{"compound": "NbMoIr6", "space_group": "P-6m2", "system": "+1.6% uniaxial strain along [1-100]", "method": "PET-MAD-S 1.6 (machine-learned potential)", "volume [Å³ per atom]": 14.8}